{"formula": "Ge16Se54S30 glass", "xc": "r²SCAN+rVV10", "remark": "a learned potential made the glass", "specific heat capacity in the harmonic approximation at 100 K [J/(g K)]": 0.243, "specific heat capacity in the harmonic approximation at 150 K [J/(g K)]": 0.299, "specific heat capacity in the harmonic approximation at 200 K [J/(g K)]": 0.330, "specific heat capacity in the harmonic approximation at 250 K [J/(g K)]": 0.349, "specific heat capacity in the harmonic approximation at 300 K [J/(g K)]": 0.360, "specific heat capacity in the harmonic approximation at 400 K [J/(g K)]": 0.372}
{"formula": "amorphous Al70Sr30 oxide", "xc": "r²SCAN+rVV10", "remark": "a learned potential made the glass", "specific heat capacity in the harmonic approximation at 500 K [J/(g K)]": 0.753, "specific heat capacity in the harmonic approximation at 600 K [J/(g K)]": 0.786}
{"formula": "amorphous La60Ga40 oxide", "xc": "r²SCAN+rVV10", "remark": "a learned potential made the glass", "specific heat capacity in the harmonic approximation at 100 K [J/(g K)]": 0.185, "specific heat capacity in the harmonic approximation at 150 K [J/(g K)]": 0.259, "specific heat capacity in the harmonic approximation at 200 K [J/(g K)]": 0.312, "specific heat capacity in the harmonic approximation at 250 K [J/(g K)]": 0.349, "specific heat capacity in the harmonic approximation at 300 K [J/(g K)]": 0.375, "specific heat capacity in the harmonic approximation at 400 K [J/(g K)]": 0.406}
{"formula": "amorphous Ge44Sb20As6Te30", "xc": "r²SCAN+rVV10", "remark": "a learned potential made the glass", "specific heat capacity in the harmonic approximation at 100 K [J/(g K)]": 0.188, "specific heat capacity in the harmonic approximation at 150 K [J/(g K)]": 0.218, "specific heat capacity in the harmonic approximation at 200 K [J/(g K)]": 0.231, "specific heat capacity in the harmonic approximation at 250 K [J/(g K)]": 0.238, "specific heat capacity in the harmonic approximation at 300 K [J/(g K)]": 0.242, "specific heat capacity in the harmonic approximation at 400 K [J/(g K)]": 0.246}
{"formula": "53HfO2·47TiO2 glass", "xc": "r²SCAN+rVV10", "remark": "a learned potential made the glass", "specific heat capacity in the harmonic approximation at 500 K [J/(g K)]": 0.444, "specific heat capacity in the harmonic approximation at 600 K [J/(g K)]": 0.460}
{"formula": "non-crystalline Fe76Zr10B14", "xc": "r²SCAN", "remark": "a learned potential made the glass", "specific heat capacity in the harmonic approximation at 500 K [J/(g K)]": 0.448, "specific heat capacity in the harmonic approximation at 600 K [J/(g K)]": 0.455}
{"formula": "41.9Al2O3·52.9SiO2·5.1P2O5 glass", "xc": "r²SCAN+rVV10", "remark": "a learned potential made the glass", "specific heat capacity in the harmonic approximation at 100 K [J/(g K)]": 0.254, "specific heat capacity in the harmonic approximation at 150 K [J/(g K)]": 0.414, "specific heat capacity in the harmonic approximation at 200 K [J/(g K)]": 0.552, "specific heat capacity in the harmonic approximation at 250 K [J/(g K)]": 0.667, "specific heat capacity in the harmonic approximation at 300 K [J/(g K)]": 0.761, "specific heat capacity in the harmonic approximation at 400 K [J/(g K)]": 0.899}
{"formula": "Sb53Te26Se21 glass", "xc": "r²SCAN+rVV10", "remark": "a learned potential made the glass", "specific heat capacity in the harmonic approximation at 100 K [J/(g K)]": 0.179, "specific heat capacity in the harmonic approximation at 150 K [J/(g K)]": 0.199, "specific heat capacity in the harmonic approximation at 200 K [J/(g K)]": 0.207, "specific heat capacity in the harmonic approximation at 250 K [J/(g K)]": 0.211, "specific heat capacity in the harmonic approximation at 300 K [J/(g K)]": 0.213, "specific heat capacity in the harmonic approximation at 400 K [J/(g K)]": 0.215}
{"formula": "Si12C78N10 glass (2.851 g/cm3)", "xc": "r²SCAN+rVV10", "remark": "a learned potential made the glass; the alloy has partly unmixed", "specific heat capacity in the harmonic approximation at 500 K [J/(g K)]": 1.14, "specific heat capacity in the harmonic approximation at 600 K [J/(g K)]": 1.27}
{"formula": "22In2O3·43.9ZnO·34.1GeO2 glass", "xc": "r²SCAN+rVV10", "remark": "a learned potential made the glass", "specific heat capacity in the harmonic approximation at 100 K [J/(g K)]": 0.198, "specific heat capacity in the harmonic approximation at 150 K [J/(g K)]": 0.284, "specific heat capacity in the harmonic approximation at 200 K [J/(g K)]": 0.349, "specific heat capacity in the harmonic approximation at 250 K [J/(g K)]": 0.398, "specific heat capacity in the harmonic approximation at 300 K [J/(g K)]": 0.434, "specific heat capacity in the harmonic approximation at 400 K [J/(g K)]": 0.480}
{"formula": "amorphous B66N26C8 at 3.087 g/cm³", "xc": "r²SCAN+rVV10", "remark": "a learned potential made the glass; the glass is under strong stress", "specific heat capacity in the harmonic approximation at 100 K [J/(g K)]": 0.0903, "specific heat capacity in the harmonic approximation at 150 K [J/(g K)]": 0.247, "specific heat capacity in the harmonic approximation at 200 K [J/(g K)]": 0.446, "specific heat capacity in the harmonic approximation at 250 K [J/(g K)]": 0.655, "specific heat capacity in the harmonic approximation at 300 K [J/(g K)]": 0.854, "specific heat capacity in the harmonic approximation at 400 K [J/(g K)]": 1.18}
{"formula": "50B2O3·32Y2O3·18Al2O3 glass", "xc": "r²SCAN+rVV10", "remark": "a learned potential made the glass", "specific heat capacity in the harmonic approximation at 500 K [J/(g K)]": 0.786, "specific heat capacity in the harmonic approximation at 600 K [J/(g K)]": 0.834}
{"formula": "non-crystalline Co69Mo7P24", "xc": "r²SCAN", "remark": "a learned potential made the glass", "specific heat capacity in the harmonic approximation at 100 K [J/(g K)]": 0.222, "specific heat capacity in the harmonic approximation at 150 K [J/(g K)]": 0.309, "specific heat capacity in the harmonic approximation at 200 K [J/(g K)]": 0.359, "specific heat capacity in the harmonic approximation at 250 K [J/(g K)]": 0.388, "specific heat capacity in the harmonic approximation at 300 K [J/(g K)]": 0.406, "specific heat capacity in the harmonic approximation at 400 K [J/(g K)]": 0.426}
{"formula": "95.8SiO2·4.2B2O3 glass", "xc": "r²SCAN+rVV10", "remark": "a learned potential made the glass; the cells have voids", "specific heat capacity in the harmonic approximation at 500 K [J/(g K)]": 0.982, "specific heat capacity in the harmonic approximation at 600 K [J/(g K)]": 1.05}
{"formula": "amorphous P2O5", "xc": "r²SCAN+rVV10", "remark": "a learned potential made the glass", "specific heat capacity in the harmonic approximation at 100 K [J/(g K)]": 0.288, "specific heat capacity in the harmonic approximation at 150 K [J/(g K)]": 0.433, "specific heat capacity in the harmonic approximation at 200 K [J/(g K)]": 0.554, "specific heat capacity in the harmonic approximation at 250 K [J/(g K)]": 0.654, "specific heat capacity in the harmonic approximation at 300 K [J/(g K)]": 0.738, "specific heat capacity in the harmonic approximation at 400 K [J/(g K)]": 0.866}
{"formula": "amorphous Si62P20Zn18 oxide", "xc": "r²SCAN+rVV10", "remark": "a learned potential made the glass", "specific heat capacity in the harmonic approximation at 100 K [J/(g K)]": 0.265, "specific heat capacity in the harmonic approximation at 150 K [J/(g K)]": 0.398, "specific heat capacity in the harmonic approximation at 200 K [J/(g K)]": 0.509, "specific heat capacity in the harmonic approximation at 250 K [J/(g K)]": 0.600, "specific heat capacity in the harmonic approximation at 300 K [J/(g K)]": 0.677, "specific heat capacity in the harmonic approximation at 400 K [J/(g K)]": 0.793}
{"formula": "Ga14Ge18Se68 glass", "xc": "r²SCAN+rVV10", "remark": "a learned potential made the glass", "specific heat capacity in the harmonic approximation at 100 K [J/(g K)]": 0.219, "specific heat capacity in the harmonic approximation at 150 K [J/(g K)]": 0.265, "specific heat capacity in the harmonic approximation at 200 K [J/(g K)]": 0.288, "specific heat capacity in the harmonic approximation at 250 K [J/(g K)]": 0.300, "specific heat capacity in the harmonic approximation at 300 K [J/(g K)]": 0.307, "specific heat capacity in the harmonic approximation at 400 K [J/(g K)]": 0.315}
{"formula": "62.1SiO2·22.1Al2O3·15.9P2O5 glass", "xc": "r²SCAN+rVV10", "remark": "a learned potential made the glass", "specific heat capacity in the harmonic approximation at 100 K [J/(g K)]": 0.264, "specific heat capacity in the harmonic approximation at 150 K [J/(g K)]": 0.417, "specific heat capacity in the harmonic approximation at 200 K [J/(g K)]": 0.545, "specific heat capacity in the harmonic approximation at 250 K [J/(g K)]": 0.653, "specific heat capacity in the harmonic approximation at 300 K [J/(g K)]": 0.743, "specific heat capacity in the harmonic approximation at 400 K [J/(g K)]": 0.879}
{"formula": "non-crystalline Zr70Cu30", "xc": "r²SCAN", "remark": "a learned potential made the glass", "specific heat capacity in the harmonic approximation at 500 K [J/(g K)]": 0.296, "specific heat capacity in the harmonic approximation at 600 K [J/(g K)]": 0.298}
{"formula": "95SiO2·5CaO glass", "xc": "r²SCAN+rVV10", "remark": "a learned potential made the glass", "specific heat capacity in the harmonic approximation at 100 K [J/(g K)]": 0.265, "specific heat capacity in the harmonic approximation at 150 K [J/(g K)]": 0.414, "specific heat capacity in the harmonic approximation at 200 K [J/(g K)]": 0.539, "specific heat capacity in the harmonic approximation at 250 K [J/(g K)]": 0.644, "specific heat capacity in the harmonic approximation at 300 K [J/(g K)]": 0.733, "specific heat capacity in the harmonic approximation at 400 K [J/(g K)]": 0.869}
{"formula": "amorphous Hf50Si40Nb10 oxide", "xc": "r²SCAN+rVV10", "remark": "a learned potential made the glass", "specific heat capacity in the harmonic approximation at 500 K [J/(g K)]": 0.453, "specific heat capacity in the harmonic approximation at 600 K [J/(g K)]": 0.474}
{"formula": "65.5HfO2·14.5Y2O3·6.7Al2O3·13.3TiO2 glass", "xc": "r²SCAN+rVV10", "remark": "a learned potential made the glass", "specific heat capacity in the harmonic approximation at 500 K [J/(g K)]": 0.404, "specific heat capacity in the harmonic approximation at 600 K [J/(g K)]": 0.418}
{"formula": "78ZnO·18.9Al2O3·3In2O3 glass", "xc": "r²SCAN+rVV10", "remark": "a learned potential made the glass", "specific heat capacity in the harmonic approximation at 100 K [J/(g K)]": 0.237, "specific heat capacity in the harmonic approximation at 150 K [J/(g K)]": 0.345, "specific heat capacity in the harmonic approximation at 200 K [J/(g K)]": 0.431, "specific heat capacity in the harmonic approximation at 250 K [J/(g K)]": 0.496, "specific heat capacity in the harmonic approximation at 300 K [J/(g K)]": 0.545, "specific heat capacity in the harmonic approximation at 400 K [J/(g K)]": 0.608}
{"formula": "64.5SiO2·26.2GeO2·9.3Al2O3 glass", "xc": "r²SCAN+rVV10", "remark": "a learned potential made the glass", "specific heat capacity in the harmonic approximation at 500 K [J/(g K)]": 0.845, "specific heat capacity in the harmonic approximation at 600 K [J/(g K)]": 0.895}